Computed values

formula & symmetry & method & result \\
\hline
BaZn$_2$P$_2$ & P$\bar{3}$m1 & r2SCAN meta-GGA & quadrupole coupling size (Zn) 2.30 MHz; highest NQR line (Zn) 0.691 MHz; field gradient Vzz (P) -1.49 ×10²¹ V/m²; field gradient's asymmetry (P) 0.00 \\
C$_{16}$H$_{15}$NO$_4$S & P$\bar{1}$ & r2SCAN+rVV10 & quadrupole coupling size (S) 31.5 MHz; highest NQR line (S) 16.0 MHz \\
Ba$_8$GaN$_2$ & C2/m & r2SCAN+rVV10 & quadrupole coupling size (N) 0.206 MHz; highest NQR line (N) 0.191 MHz \\
K$_2$MgHfTe$_4$ & P2/m & r2SCAN+rVV10 & quadrupole coupling size (Hf) 775 MHz; highest NQR line (Hf) 164 MHz \\
NbNiRhZn & I-4m2 & r2SCAN meta-GGA & quadrupole coupling size (Zn) 2.57 MHz; highest NQR line (Zn) 0.771 MHz \\
Pd6ZnSb & P4/mmm & r2SCAN meta-GGA & quadrupole coupling size (Sb) 18.7 MHz; highest NQR line (Sb) 5.61 MHz \\
ZnCoCm$_2$O$_6$ & R$\bar{3}$ & r2SCAN+U & quadrupole coupling size (Co) 142 MHz; highest NQR line (Co) 30.3 MHz; field gradient Vzz (O) 8.87 ×10²¹ V/m²; field gradient's asymmetry (O) 0.28; quadrupole coupling size (O) 5.49 MHz; highest NQR line (O) 1.62 MHz \\
HfTi$_2$NiCu$_2$Al$_3$ & Amm2 & r2SCAN meta-GGA & quadrupole coupling size (Ti) 18.9 MHz; highest NQR line (Ti) 3.89 MHz; field gradient Vzz (Ni) -3.93 ×10²¹ V/m²; field gradient's asymmetry (Ni) 0.09; quadrupole coupling size (Ni) 15.4 MHz; highest NQR line (Ni) 7.70 MHz \\
CaTi(BO$_3$)$_2$ & R$\bar{3}$ & r2SCAN meta-GGA & quadrupole coupling size (Ti) 4.09 MHz; highest NQR line (Ti) 0.877 MHz; field gradient Vzz (B) 2.76 ×10²¹ V/m²; field gradient's asymmetry (B) 0.00; quadrupole coupling size (B) 2.71 MHz; highest NQR line (B) 1.35 MHz \\
KAgHfCl$_6$ & P$\bar{3}$1c & r2SCAN+rVV10 & quadrupole coupling size (Cl) 11.4 MHz; highest NQR line (Cl) 6.16 MHz \\
VMnNi$_2$ & P4/mmm & r2SCAN meta-GGA & quadrupole coupling size (Mn) 6.56 MHz; highest NQR line (Mn) 1.97 MHz; field gradient Vzz (Ni) 1.60 ×10²¹ V/m²; field gradient's asymmetry (Ni) 0.23; quadrupole coupling size (Ni) 6.28 MHz; highest NQR line (Ni) 3.17 MHz \\
CsKAuH$_3$ & P6$_3$/mmc & r2SCAN meta-GGA & quadrupole coupling size (K) 0.388 MHz; highest NQR line (K) 0.194 MHz; field gradient Vzz (H) 0.86 ×10²¹ V/m²; field gradient's asymmetry (H) 0.16; quadrupole coupling size (H) 0.060 MHz; highest NQR line (H) 0.047 MHz \\
MnCrNbTe$_4$ & Cm & r2SCAN meta-GGA & quadrupole coupling size (Cr) 3.57 MHz; highest NQR line (Cr) 1.79 MHz; field gradient Vzz (Nb) -4.35 ×10²¹ V/m²; field gradient's asymmetry (Nb) 0.80; quadrupole coupling size (Nb) 33.6 MHz; highest NQR line (Nb) 5.30 MHz \\
LaPdCuP2 & I-4m2 & r2SCAN meta-GGA & quadrupole coupling size (Cu) 1.69 MHz; highest NQR line (Cu) 0.844 MHz; field gradient Vzz (P) 9.16 ×10²¹ V/m²; field gradient's asymmetry (P) 0.05 \\
K$_2$CrCl$_5$·H$_2$O & Pnma & r2SCAN+U & quadrupole coupling size (Cr) 4.40 MHz; highest NQR line (Cr) 2.45 MHz; field gradient Vzz (O) -15.0 ×10²¹ V/m²; field gradient's asymmetry (O) 0.55; quadrupole coupling size (O) 9.26 MHz; highest NQR line (O) 2.64 MHz \\
scheelite-type lithium scandium tetrafluoride & - & r2SCAN meta-GGA & quadrupole coupling size (Sc) 0.384 MHz; highest NQR line (Sc) 0.082 MHz; field gradient Vzz (F) -4.34 ×10²¹ V/m²; field gradient's asymmetry (F) 0.90 \\
C$_{11}$H$_{14}$BCoF$_4$ & Cc & r2SCAN+rVV10 & quadrupole coupling size (B) 0.049 MHz; highest NQR line (B) 0.026 MHz \\
InICl$_2$ & C2/m & r2SCAN+rVV10 & quadrupole coupling size (I) 791 MHz; highest NQR line (I) 232 MHz; field gradient Vzz (Cl) -12.1 ×10²¹ V/m²; field gradient's asymmetry (Cl) 0.52; quadrupole coupling size (Cl) 23.8 MHz; highest NQR line (Cl) 12.4 MHz \\
Ca2ZnPuO6 & P21/c & r2SCAN+U & quadrupole coupling size (Zn) 11.6 MHz; highest NQR line (Zn) 3.47 MHz \\
ThRu$_2$Ge$_2$ & I4/mmm & r2SCAN meta-GGA & quadrupole coupling size (Ru) 6.12 MHz; highest NQR line (Ru) 1.84 MHz; field gradient Vzz (Ge) 6.22 ×10²¹ V/m²; field gradient's asymmetry (Ge) 0.00; quadrupole coupling size (Ge) 29.5 MHz; highest NQR line (Ge) 4.91 MHz \\
Ca$_2$Pd$_3$As & R$\bar{3}$m & r2SCAN meta-GGA & quadrupole coupling size (As) 58.8 MHz; highest NQR line (As) 29.4 MHz \\
Cs$_5$Am$_2$S$_4$ICl$_8$ & Immm & r2SCAN+rVV10 & quadrupole coupling size (I) 38.5 MHz; highest NQR line (I) 10.2 MHz \\
Sc$_2$Pd$_2$Al$_3$ & C2/m & r2SCAN meta-GGA & quadrupole coupling size (Pd) 68.4 MHz; highest NQR line (Pd) 18.4 MHz \\
CuRu$_2$O$_6$ & P4$_2$/mnm & r2SCAN+U & quadrupole coupling size (Ru) 84.7 MHz; highest NQR line (Ru) 24.1 MHz \\
LaScRuO$_6$ & P312 & r2SCAN meta-GGA & quadrupole coupling size (Sc) 6.77 MHz; highest NQR line (Sc) 1.45 MHz; field gradient Vzz (Ru) 1.97 ×10²¹ V/m²; field gradient's asymmetry (Ru) 0.00; quadrupole coupling size (Ru) 21.9 MHz; highest NQR line (Ru) 6.57 MHz \\
CaCuAu & C2/m & r2SCAN meta-GGA & quadrupole coupling size (Cu) 16.7 MHz; highest NQR line (Cu) 8.36 MHz \\
Li2BaSb2 & I4/mmm & r2SCAN+rVV10 & quadrupole coupling size (Ba) 25.2 MHz; highest NQR line (Ba) 12.6 MHz; field gradient Vzz (Sb) 44.5 ×10²¹ V/m²; field gradient's asymmetry (Sb) 0.00; quadrupole coupling size (Sb) 584 MHz; highest NQR line (Sb) 175 MHz \\
NaMgCrF$_6$ & P$\bar{3}$1c & r2SCAN+U & quadrupole coupling size (Mg) 3.41 MHz; highest NQR line (Mg) 1.02 MHz; field gradient Vzz (Cr) 0.82 ×10²¹ V/m²; field gradient's asymmetry (Cr) 0.00; quadrupole coupling size (Cr) 2.96 MHz; highest NQR line (Cr) 1.48 MHz \\
RbZnNpS$_3$ & Cmcm & r2SCAN+rVV10 & quadrupole coupling size (Zn) 15.0 MHz; highest NQR line (Zn) 4.47 MHz \\
MgCrIn$_5$ & P4/mmm & r2SCAN meta-GGA & quadrupole coupling size (Cr) 0.352 MHz; highest NQR line (Cr) 0.176 MHz \\
Cu$_2$GaSe$_3$ & Imm2 & r2SCAN meta-GGA & quadrupole coupling size (Ga) 10.2 MHz; highest NQR line (Ga) 5.45 MHz \\
Ba$_2$Au$_4$Ga$_3$Ge & P$\bar{4}$m2 & r2SCAN meta-GGA & quadrupole coupling size (Ge) 34.7 MHz; highest NQR line (Ge) 5.79 MHz \\